{"compound": "Sn3S4Se2", "space_group": "C2/m", "method": "r²SCAN+D3(BJ)", "lattice parameter along the a axis [Å]": 13.84, "b [Å]": 3.717, "unit cell dimension c [Å]": 8.815, "D_calc [g/cm^3]": 4.882, "mean nearest-neighbour (NN) spacing [Å]": 2.591, "β angle of the conventional unit cell [deg]": 105.6}
{"compound": "wurtzite InN", "space_group": "P63mc", "system": "-2.4% uniaxial strain along [11-20], other dimensions held", "method": "GFN1-xTB (tight binding)", "lowest q = 0 optical phonon frequency ν_opt (minus sign if imaginary) [cm-1]": 67.06}
{"compound": "Al2BP2As", "space_group": "#119", "method": "DFT-PBEsol", "remark": "without LO-TO splitting", "highest Γ-point phonon frequency [cm-1]": 628}
{"compound": "Si5GeSn4", "space_group": "I-4m2", "system": "at 4 GPa", "method": "DFT-PBEsol", "calculated E_g (direct) [eV]": 0.147}